DFT results

r2SCAN predicts that Ho6IrO12 (R-3, rhombohedral) has a ΔHf of -3.30 eV per atom.